r2SCAN-D4/SMD//B3LYP-D4 with no outer waters gives the aqueous conversion of [Ce(C2H4NO2)(H2O)6]²⁺ (dodecahedral, doublet, ligand bound by 1 O on N and 1 carbonyl O, protonated at amide N) to [Ce(C2H4NO2)(H2O)8]²⁺ (tricapped trigonal prismatic, doublet, ligand bound by 1 carbonyl O, protonated at amide N) (balanced by liquid water; ligand, in any protonation state: acetohydroxamate) (remark: not checked against measurements; Ce's f orbital was held fixed, which can move it by several kJ/mol) a standard Gibbs energy change at 25 °C of 20.4 kJ/mol. r²SCAN gives diffusion of interstitial Co in monoclinic zirconium(IV) oxide [P2_1/c] (path: the lowest for long-range travel within one plane, charge +3) (remark: a change of spin could lower the barrier; a rival form or path lies close; the supercell may bias an open shell's anisotropy; not checked against measurements) a slope of the migration barrier with tensile biaxial strain in the (001) plane of 22 meV/% and a slope of the migration barrier with tensile strain under uniaxial stress along [100] of -74 meV/%. optB88-vdW//rev-vdW-DF2 gives H loss from adsorbed AlH(CH3)2 to give Al(CH3)2* and H* on the Al/Rh termination of RhAl(110) after preadsorption of 3.0 CH2CHCH2/nm² (1.01 nm² of surface per periodic cell) (remark: this method puts whole depositions too far uphill) a reaction energy (each species adsorbed separately) of -0.11 eV. r2SCAN with semicore states predicts that an O atom (bonded to 2 In, 1 Ga and 1 Zn at 1.91 to 2.37 Å) in amorphous In-Ga-Zn-O (In:Ga:Zn = 3:2:1) (quenched structure 7, no defects) (remark: such values missed their lab check; a learned potential made the glass) has a quadrupole coupling C_Q of ¹⁷O of -3.11 MHz. r²SCAN gives Mn_Si in disilicon dinitride oxide [Cmc2_1] (M_tot = 3 μ_B at q = 0, M_tot = 4 μ_B at q = -1) (remark: such values missed their lab check) an emission width at 0 K (electron capture at charge 0) of 0.62 eV and an emission width at 0 K (hole capture at charge -1) of 0.57 eV. rev-vdW-DF2 gives CH3CHOH adsorbed on Ir(111) already carrying 2.9 PF3 adsorbates per square nanometre (1.03 nm² of surface per periodic cell) a shortest bond from adsorbate C to surface Ir of 2.10 Å, a shortest bond from adsorbate O to surface Ir of 2.27 Å, a C-H bond length within the adsorbate of 1.10 Å, a C-C bond length within the adsorbate of 1.51 Å, a C-O bond length within the adsorbate of 1.49 Å and a O-H bond length within the adsorbate of 0.98 Å. RPBE on r2SCAN geometries predicts that an extra Pt atom in amorphous Ta50C25N25 (relaxed from the largest voids, mean over sites) (remark: the same calculation in r2SCAN missed its lab check; a learned potential made the glass; other atoms move most in some hops; the glass settled further at some sites; an estimate, as the glass settled further at some sites; single hops understate the barrier to diffusion) has a solution energy at the easiest hop's saddle (against bulk Pt) of 1.86 eV. r²SCAN predicts that the recoil ejection of Mg from the surface of clean MgO(100) after replacing O with 2 F at 5.7 nm⁻² (0 K, 1.41 nm² cell, Mg kicked outward along the normal, 1 Mg-O and 4 Mg-F bonds to the surface, 0.16 Å below the topmost atom) (remark: not checked against measurements) has a frozen-atom removal energy (to take neutral Mg far away with every atom frozen) of 11.97 eV. LAK on r2SCAN geometries gives rhombohedral InGaZnO4 (R3m) with Ce substituting for 11.1% of the Zn (1.4×10²¹ dopants per cm³) (Ga and Zn ordered into separate layers, periodic impurities in the neutral charge state, lattice vectors from r2SCAN before doping, SOC off) (remark: not checked against measurements; the Fermi level is uncertain) a Fermi level above the conduction band edge of 1.259 eV. r2SCAN+rVV10 gives NaCl-type Zn0.67Mg0.33O with lithium substituting for 8.33% of the cations and charge-balancing vacancies at 4.17% of the oxygen positions (unstressed, disorder represented by a single Zn28Mg16Li4O46 quasirandom cell) (remark: the same calculation in HSE06 missed its lab check) a calculated band gap (counting any defect levels) of 1.61 eV. G0W0@ωB97X-D3(BJ)//ωB97X-D3(BJ) gives gaseous Mo(NtBu)H2 (name: (tert-butylimido)dihydridomolybdenum) (remark: not checked against measurements) a binding energy of occupied level 13 (counted from the highest, with levels of like energy grouped) of 15.6 eV, a binding energy of occupied level 14 (counted from the highest, with levels of like energy grouped) of 15.9 eV, a binding energy of occupied level 15 (counted from the highest, with levels of like energy grouped) of 18.1 eV, a binding energy of occupied level 16 (counted from the highest, with levels of like energy grouped) of 22.7 eV, a binding energy of occupied level 17 (counted from the highest, with levels of like energy grouped) of 23.3 eV and a binding energy of occupied level 18 (counted from the highest, with levels of like energy grouped) of 27.1 eV. LAK on r2SCAN geometries predicts that a Ga atom (bonded to 4 O at 1.86 to 1.90 Å) in amorphous ternary oxide containing indium and gallium in a mole ratio of 1 to 1 (quenched structure 8, no defects) (remark: such values missed their lab check; a learned potential made the glass) has a quadrupole coupling C_Q of ⁷¹Ga of -12.7 MHz.